## Gd2MgNiO6 (P21/c, monoclinic)
r2SCAN results
calculated band gap: 1.84 eV